When La incorporated on the Ba sublattice (LaBa) in BaLiP (space group #187) (1 in 8) is calculated with DFT (r2SCAN), the substitution energy is 0.21 eV. When N incorporated on the C sublattice (NC) (site 2 of 8) in NbTa4Hf3C8 (space group #8) (1 in 24) is calculated with r²SCAN+D3(BJ)-ATM, the substitution energy is -1.53 eV. We ran hybrid DFT (HSE06) on Al incorporated on the Ga sublattice (Al_Ga) in Ga2V3C (space group #213) (1 in 8) (remark: doubtful: it includes the strain energy of another functional's geometry) and found that its substitution energy is -0.15 eV. We ran DFT (PBEsol) on Zn incorporated on the In sublattice (ZnIn) (16-fold site) in In6Cu7 (space group #166) (1 in 24) and found that its substitution energy is -0.19 eV. When Cd incorporated on the Al sublattice (CdAl) in AlCr3Nb2 (space group #166) (1 in 4) is calculated with hybrid DFT (HSE06), the substitution energy is 2.77 eV. We ran DFT (r2SCAN) on As incorporated on the Te sublattice (AsTe) (site 2 of 2) in ordered CdSe0.2Te0.8 (space group #119) (1 in 12) and found that its substitution energy is 1.71 eV. We ran PET-MAD-S 1.6 (machine-learned potential) on Ag incorporated on the Pd sublattice (AgPd) (site 1 of 3) in Pd3La2Si3 (space group #59) (1 in 12) and found that its substitution energy is 1.31 eV. When Ag incorporated on the Pd sublattice (AgPd) (next to 2 Cu, 2 In and 8 Pd) in InCuPd6 (space group #123) (1 in 24) is calculated with DFT (PBEsol), the substitution energy is 0.20 eV. When Pt incorporated on the Cu sublattice (PtCu) in Heusler AlCu2Ti (1 in 16) is calculated with PET-OMAD-S (machine-learned potential), the substitution energy is -1.40 eV. We ran PET-OMat-S (machine-learned potential) on Mn incorporated on the Rh sublattice (MnRh) in Bi2Rh3S2 (space group #166) (1 in 12) and found that its substitution energy is 0.26 eV. When Pb incorporated on the Bi sublattice (PbBi) (site 2 of 3) in Bi2Sc3Se (space group #12) (1 in 12) is calculated with hybrid DFT (HSE06), the substitution energy is 0.44 eV. We ran DFT (PBEsol) on In incorporated on the Sn sublattice (InSn) in SnRh7 (space group #225) (1 in 4) (remark: doubtful) and found that its substitution energy is 0.43 eV. When Tl incorporated on the Hg sublattice (TlHg) in Hg2AgBS4 (space group #31) (1 in 8) is calculated with DFT (r2SCAN), the substitution energy is 0.45 eV. We ran r²SCAN+rVV10 on Co incorporated on the Ta sublattice (CoTa) in baddeleyite-type TaNO (1 in 8) (remark: doubtful: it includes the strain energy of another functional's geometry) and found that its substitution energy is 8.30 eV. When Li substituting for Cu in Sr2Pt4CuAl3 (space group P-4m2) (1 in 4) is calculated with DFT (PBEsol), the substitution energy is -0.54 eV. When Au incorporated on the Ni sublattice (AuNi) in Ni4W (space group #12) (1 in 24) is calculated with MACE-MPA-0 (machine-learned potential), the substitution energy is 0.94 eV.